First-principles data

## Si(100)-(2×1):H (one H per dimer atom), reaction Si-H* + Si2Cl6 → Si-Cl* + SiH(SiCl3)Cl2 (ligand's swap with surface hydrogen; SiCl3 = trichlorosilyl), 1.18 nm² cell
r2SCAN+rVV10 results
ΔZPE‡ relative to the adsorbed pre-reaction complex: -0.02 eV
ZPE(TS) − ZPE(separated reactants): -0.01 eV
zero-point energy correction to the adsorption energy before reaction: 0.02 eV
zero-point energy correction to the reaction energy (separated reactants to separated products): 0.01 eV

## aqueous conversion of [Ba(NH3)(OH)(H2O)6]⁺ (distorted square antiprismatic, singlet) to [Ba(NH3)(OH)(H2O)5]⁺ (capped octahedral, singlet), balanced by liquid water
ωB97M-V/SMD//B3LYP-D4 with no outer waters results
remark: not checked against measurements
ΔG° at 25 °C: 7.9 kJ/mol

## reaction Ru(Me-amd)2(CO)2* → Ru(Me-amd)2(CO)* + CO* on Ru/Si-terminated CsCl-type RuSi(110), Me-amd: N,N'-dimethylacetamidinate
harmonic transition-state theory on optB88-vdW//rev-vdW-DF2 results
remark: the same calculation in rev-vdW-DF2 missed its lab check on barriers; no saddle, as the path falls straight to the products
200 °C forward rate constant, log10(k/s⁻¹): 9.5
300 °C forward rate constant, log10(k/s⁻¹): 9.5
400 °C forward rate constant, log10(k/s⁻¹): 9.6
common logarithm of the rate constant of the back reaction in s⁻¹ per site, at 300 °C and unit coverages: -8.5
log10 of the reactive sticking probability at 300 °C: -0.7

## indium gallium zinc oxide (P2/m), complex formed by an oxygen self-interstitial and gallium-site aluminum (O$_{i}$–Al$_{Ga}$), Ga and Zn ordered in rows, charge +1, spin 1/2, about Cs symmetry, nucleus: In with 6 O at 2.09 to 2.27 Å, 3.01 Å from the atom with the most spin, mean of 2 alike
r2SCAN on HSE06 geometries results
remark: the isotropic part lacks core polarization
A$_{iso}$(¹¹⁵In): -83.7 MHz
anisotropic ¹¹⁵In hyperfine interaction constant b (A∥ = a + 2b): 5.56 MHz

## a-InGaZnO (In:Ga:Zn = 4:1:1), In atom (bonded to 5 O; 3.87 Å from the defect) at an O vacancy (charge 0; the missing O was bonded to 3 In and 1 Zn; nearest metals In at 1.9 Å, In at 2.0 Å, In at 2.4 Å, Zn at 2.7 Å and Ga at 3.6 Å)
LAK on r2SCAN geometries results
remark: such values missed their lab check, which had only other elements; a learned potential made the glass; it may ionize in a larger cell
nuclear quadrupole interaction constant C_Q(¹¹⁵In): -127 MHz

## gaseous GaH3(OH2), name: aquatrihydridogallium
ωB97M-V without VV10//ωB97X-D3(BJ) results
electric dipole moment: 3.68 D

## Ga adatom on a free-standing 1T-PtS$_{2}$ monolayer with a nearest-neighbour S divacancy across the layer, one vacancy in the top and one in the bottom face
r2SCAN+rVV10 results
remark: this method missed its lab check; the empty opening is metastable
E$_{ads}$ at the most favorable site, referenced to the isolated atom, positive for binding: 3.67 eV
transition-state energy relative to the isolated atom, for passage through the sheet: -2.39 eV
E$_{f}$ at the lowest-energy site (μ_Ga = bulk Ga): -0.64 eV
saddle-point energy for Ga permeation through the sheet, relative to bulk Ga: 0.64 eV
energy at the most stable site relative to an adatom on the pristine sheet: -1.87 eV
E$_{TS}$ for penetration vs. adatom on the pristine sheet: -0.59 eV

## phosphosilicate glass (P/Si molar ratio 0.125, simulated as Si$_{32}$P$_{4}$O$_{74}$), reaction P-O + HF → P-F + H-O of one molecule with one P-O bond, at one 1.58 Å bond picked for a low transition state, with the attacked P bonded to 4 O, and the leaving O to 2 P at an angle of 132° to the bond
PBE0-D3(BJ) on r2SCAN+rVV10 geometries results
remark: the same calculation in r2SCAN+rVV10 missed its lab check on reaction energies; the glass is a bond-switching model
net reaction energy E$_{rxn}$ (reference: molecule in vacuum and empty glass matrix, negative values favorable): -0.27 eV

## single Ru adatom at a B step (with a triangular microfacet) of Ru(0001), with Co in every third edge site
transition-state theory on r2SCAN+rVV10 with PBEsol's prefactor results
remark: this method missed its lab check on barriers; the program warned about an electronic state; functionals disagree on its spin; the added element's arrangement is assumed; the prefactor is assumed, and may be tenfold off
step-edge exchange rate per path for adatom descent at 25 °C: 1.7e+09 s⁻¹
step-edge exchange rate per path for adatom descent at 100 °C: 7.7e+09 s⁻¹
step-edge exchange rate per path for adatom descent at 250 °C: 4.5e+10 s⁻¹
step-edge exchange rate per path for adatom descent at 400 °C: 1.2e+11 s⁻¹

## hydroxylated alpha-phase Al$_{2}$O$_{3}$ (0001) with 15.3 × 10¹⁴ bridging OH groups per cm², Cl atom (bonded to B; accepting 2 H bonds from O; one of 3 alike) of intact adsorbed BCl3, coverage 0.73 per nm²
r2SCAN+rVV10 results
remark: a bond of the surface opens
Cl–B bond length: 1.88 angstrom
shortest H···acceptor distance among hydrogen bonds accepted from O: 2.34 angstrom
Δz above the uppermost heavy atom of the adsorbate-free surface: 2.7 angstrom

## trisilylamine adsorbed on AlN(0001), with NH2 on three in four of the top Al atoms and NH3 on the rest, coverage 1.00 per nm², intact
rev-vdW-DF2//r2SCAN+rVV10 results
remark: not checked against measurements; the slab has an unscreened polarization field
energy of adsorption, negative when adsorption is favorable: -0.46 eV

## quartz (silicon(IV) oxide) (P3$_{2}$21), zinc interstitial (Zn$_{i}$), with the pure elements as reservoirs
HSE06 hybrid DFT results
remark: a lower state may be missing; not checked against measurements
energy of defect formation with the Fermi level at the gap centre: 2.67 eV
favored charge state for the Fermi level at the gap center: 2 e
E$_{f}$(q = +2, E$_{F}$ = E$_{VBM}$): -5.14 eV
E$_{f}$(q = +1, E$_{F}$ = E$_{VBM}$): -0.46 eV
E$_{f}$(q = 0, E$_{F}$ = E$_{VBM}$): 4.31 eV
E$_{f}$(q = -2, E$_{F}$ = E$_{VBM}$): 18.22 eV

## amorphous In-Ga-Zn oxide (In:Ga:Zn = 5:1:6), O atom (neighbours Ga at 1.98 Å (which has 4 O), Zn at 2.05 Å (4 O), In at 2.16 Å (5 O), In at 2.18 Å (5 O); 2.38 Å from the defect) at an O vacancy holding one H (charge +1; as H on metal; the missing O was bonded to 1 In, 1 Ga and 2 Zn; nearest metals Ga at 1.8 Å, Zn at 2.0 Å, In at 2.1 Å, Zn at 2.7 Å and Zn at 3.0 Å)
LAK ΔSCF on r2SCAN geometries results
remark: not checked against measurements; a learned potential made the glass; without the cell's charged background, about 0.2 eV higher per unit of positive charge
O 1s binding energy relative to the average for oxygen in the defect-free film: 0.83 eV

## near-interfacial V_O in an amorphous HfO$_{2}$/InGaZnO$_{4}$ bilayer, both layers amorphous, 6.5 Å into the amorphous InGaZnO4 from interface 2, at a site bonded to 1 Ga + 1 In + 1 Zn
r2SCAN meta-GGA results
remark: one site in one model; the glass itself may hold the carrier; a nearby site is lower; a lower state of another sort isn't counted; a lower structure may be missing; the same calculation in HSE06 missed its lab check
+2/0 CTL referenced to the VBM of amorphous InGaZnO$_{4}$: 1.20 eV

## a-InGaZnO (In:Ga:Zn = 2:1:2), Zn atom (bonded to 4 O; to 5 O without the defect; 2.44 Å from the defect) at an O vacancy (charge +2; the missing O was bonded to 2 In, 1 Ga and 1 Zn; nearest metals Ga at 2.1 Å, Zn at 2.4 Å, In at 2.4 Å, In at 2.6 Å and Ga at 3.2 Å)
r2SCAN meta-GGA results
remark: not checked against measurements; a learned potential made the glass; without the cell's charged background, about 0.2 eV higher per unit of positive charge; with the core hole its sign may differ
initial-state Zn 1s core-level binding energy shift relative to the Zn average in the defect-free film: -0.01 eV
initial-state Zn 1s core-level shift (CLS) from the same atom's binding energy in the pristine structure: 0.29 eV

## EI fragmentation AlCl(NCO) + e⁻ → [NCO]⁺ + AlCl + 2e⁻ (gas phase)
ωB97M-V//ωB97X-D3(BJ) results
remark: not checked against measurements
thermochemical threshold at 0 K: 14.62 eV